DFT results

surface-hydroxylated (-111)-oriented monoclinic HfO2 carrying 2.3 terminally bound and 2.3 bridged OH per nm², reaction Ru(tmm)(CO)3 → Ru(tmm)(CO)2* + CO (Ru(tmm)(CO)3 = tricarbonyl(trimethylenemethane)ruthenium), surface cell area 1.31 nm², p = 10 Pa
functional: transition-state theory on rev-vdW-DF2//r2SCAN+rVV10
remark: this method missed its lab check on sticking probabilities
log10 of the net rate per site in s⁻¹, ignoring competing reactions (150 °C): -11.2
log10 of the net rate per site in s⁻¹, ignoring competing reactions (250 °C): -9.3
log10 of the net rate per site in s⁻¹, ignoring competing reactions (350 °C): -7.9
log10 of the net rate per site in s⁻¹, ignoring competing reactions (450 °C): -6.9